Simulation summary

Q: What does optPBE-vdW give for orthorhombic CsCuSe (Cmcm, No. 63)?
A: The polycrystalline transverse sound velocity is 1.178 km s⁻¹ and the θD^el is 117.7 K.

Task: estimate the SCAN result for tetragonal AgYSn2 (P4/mmm, No. 123) (at the lattice parameters of MgYSn2) (remark: doubtful).
Answer: average vF 6.913 10⁵ m/s

Task: estimate the HSE06 result for monoclinic CaSrSb2As2 (Pm, No. 6) (at the lattice parameters of BaSrSb2As2).
Answer: calculated energy band gap 0.0 eV

Task: estimate the WC result for tetragonal Sn3SiS8 (P-4, No. 81) (remark: doubtful: it includes the strain energy of another functional's geometry).
Answer: ΔE_mix vs. I-42d SiS2 and I-42d SnS2 -6.556 meV per atom

Q: What does B3LYP+SOC give for tetragonal MgCd2HgS4 (I-42m, No. 121) (+0.5% equibiaxial strain in (001))?
A: The calculated lowest direct band-gap energy E_dir is 2.407 eV.

Task: estimate the PBEsol result for tetragonal TiGeAs (I4mm, No. 107).
Answer: lowest zone-center optical phonon frequency (negative if imaginary) 139.0 cm^-1

Q: What does OFR2 give for Ga3AlSb3N (Pmm2)?
A: The near-Fermi-level density of states (DOS, window half-width ≈ 0.2 eV) is 0.103 states/eV per atom.

Q: What does r²SCAN give for InAu2AsTe4 (P1)?
A: The VRH shear modulus G is 7.93 GPa, the Young's modulus (Voigt–Reuss–Hill average) is 20.73 GPa, the Hill-averaged Poisson ratio is 0.307, the polycrystalline longitudinal elastic wave velocity vl is 2.037 km s⁻¹ and the polycrystalline transverse sound velocity is 1.076 km s⁻¹.